Calculations on InAl5GaP4Sb3 in Cm with vdW-DF-C09 (remark: doubtful: it includes the strain energy of another functional's geometry) yield an energy of formation of -0.28 eV/atom.